First-principles data

r²SCAN gives Au3SnY4 (Pmm2) a plasma frequency of 3.00 eV, a rms Fermi velocity of 3.72 ×10⁵ m/s, a resistivity times mean free path of 22.5 ×10⁻¹⁶ Ω m², a lowest plasma frequency of 1.26 eV, a highest plasma frequency of 4.43 eV and a resistivity times mean free path along best axis of 11.1 ×10⁻¹⁶ Ω m².
r²SCAN predicts that Al2Cu5Si (I4/mmm) has a plasma frequency of 7.44 eV, a rms Fermi velocity of 9.78 ×10⁵ m/s, a resistivity times mean free path of 9.26 ×10⁻¹⁶ Ω m², a lowest plasma frequency of 7.25 eV, a highest plasma frequency of 7.80 eV and a resistivity times mean free path along best axis of 8.86 ×10⁻¹⁶ Ω m².
r²SCAN predicts that AsNbRu (Pnma) has a plasma frequency of 1.85 eV, a rms Fermi velocity of 2.95 ×10⁵ m/s, a resistivity times mean free path of 44.2 ×10⁻¹⁶ Ω m², a lowest plasma frequency of 1.49 eV, a highest plasma frequency of 2.11 eV and a resistivity times mean free path along best axis of 37.7 ×10⁻¹⁶ Ω m².
r²SCAN gives Hf2NbRh5 (Pbam) a plasma frequency of 2.98 eV, a rms Fermi velocity of 3.73 ×10⁵ m/s, a resistivity times mean free path of 22.6 ×10⁻¹⁶ Ω m², a lowest plasma frequency of 2.74 eV, a highest plasma frequency of 3.37 eV and a resistivity times mean free path along best axis of 18.5 ×10⁻¹⁶ Ω m².
r²SCAN predicts that CaGe2Ni2 (I4/mmm) has a plasma frequency of 5.32 eV, a rms Fermi velocity of 5.51 ×10⁵ m/s, a resistivity times mean free path of 9.82 ×10⁻¹⁶ Ω m², a lowest plasma frequency of 5.30 eV, a highest plasma frequency of 5.34 eV and a resistivity times mean free path along best axis of 9.11 ×10⁻¹⁶ Ω m².
r²SCAN gives Ca2CuRh (Amm2) a plasma frequency of 2.24 eV, a rms Fermi velocity of 3.48 ×10⁵ m/s, a resistivity times mean free path of 38.3 ×10⁻¹⁶ Ω m², a lowest plasma frequency of 2.12 eV, a highest plasma frequency of 2.38 eV and a resistivity times mean free path along best axis of 32.2 ×10⁻¹⁶ Ω m².
r²SCAN gives In3Pt2Ti2Y (Amm2) a plasma frequency of 3.16 eV, a rms Fermi velocity of 4.50 ×10⁵ m/s, a resistivity times mean free path of 23.7 ×10⁻¹⁶ Ω m², a lowest plasma frequency of 1.89 eV, a highest plasma frequency of 4.78 eV and a resistivity times mean free path along best axis of 11.3 ×10⁻¹⁶ Ω m².
r²SCAN predicts that HfPd5Si (P4/mmm) has a plasma frequency of 3.02 eV, a rms Fermi velocity of 5.22 ×10⁵ m/s, a resistivity times mean free path of 34.6 ×10⁻¹⁶ Ω m², a lowest plasma frequency of 2.90 eV, a highest plasma frequency of 3.08 eV and a resistivity times mean free path along best axis of 33.6 ×10⁻¹⁶ Ω m².
r²SCAN gives PtSnY (Pnma) a plasma frequency of 3.85 eV, a rms Fermi velocity of 5.38 ×10⁵ m/s, a resistivity times mean free path of 19.1 ×10⁻¹⁶ Ω m², a lowest plasma frequency of 3.20 eV, a highest plasma frequency of 4.72 eV and a resistivity times mean free path along best axis of 12.3 ×10⁻¹⁶ Ω m².
r²SCAN gives La5Pt2Ru (C2/m) a plasma frequency of 2.70 eV, a rms Fermi velocity of 3.47 ×10⁵ m/s, a resistivity times mean free path of 25.5 ×10⁻¹⁶ Ω m², a lowest plasma frequency of 2.47 eV, a highest plasma frequency of 2.96 eV and a resistivity times mean free path along best axis of 21.2 ×10⁻¹⁶ Ω m².
r2SCAN+rVV10 gives PtTeY2 (R-3m) a plasma frequency of 2.99 eV, a rms Fermi velocity of 3.80 ×10⁵ m/s, a resistivity times mean free path of 24.4 ×10⁻¹⁶ Ω m², a lowest plasma frequency of 2.74 eV, a highest plasma frequency of 3.45 eV and a resistivity times mean free path along best axis of 19.0 ×10⁻¹⁶ Ω m².
r2SCAN+rVV10 gives NpRb3Se6V2 (C2/m) a plasma frequency of 0.37 eV, a rms Fermi velocity of 0.50 ×10⁵ m/s, a resistivity times mean free path of 188 ×10⁻¹⁶ Ω m², a lowest plasma frequency of 0.30 eV, a highest plasma frequency of 0.41 eV and a resistivity times mean free path along best axis of 152 ×10⁻¹⁶ Ω m².